Calculated properties

Within r2SCAN, Os2MnAl (Fm-3m, cubic) is found to have an unscreened free-carrier plasma energy ħω_p of 2.94 eV, a lowest bulk plasmon energy of 21.62 eV, an αs (opaque sample) of 44 %, a luminous transmittance T_lum for a 10 nm thin film of 13 % and an average interband contribution to Im(ε) in the 800–2500 nm range of 29.
PrIrP (I41md) was studied in r2SCAN, where its unscreened free-carrier plasma energy ħω_p equals 3.40 eV, its lowest of the three principal unscreened plasma energies equals 3.16 eV, its lowest bulk plasmon energy equals 16.04 eV, its αs (opaque sample) equals 49 %, its luminous transmittance T_lum for a 10 nm thin film equals 27 % and its spectral width of the hyperbolic regime equals 0.00 eV.
VRh6Ga (P4/mmm, tetragonal) was studied in r2SCAN, where its unscreened free-carrier plasma energy ħω_p equals 4.79 eV, its lowest of the three principal unscreened plasma energies equals 3.98 eV, its lowest bulk plasmon energy equals 21.88 eV, its localized surface plasmon resonance quality factor −ε1/ε2 at 633 nm equals 0.34, its αs (opaque sample) equals 28 % and its luminous transmittance T_lum for a 10 nm thin film equals 8 %.
CaGa5 (Immm, orthorhombic) was studied in r2SCAN, where its unscreened free-carrier plasma energy ħω_p equals 6.33 eV, its lowest of the three principal unscreened plasma energies equals 5.21 eV, its lowest bulk plasmon energy equals 13.24 eV, its localized surface plasmon resonance quality factor −ε1/ε2 at 633 nm equals 0.71, its αs (opaque sample) equals 26 % and its luminous transmittance T_lum for a 10 nm thin film equals 12 %.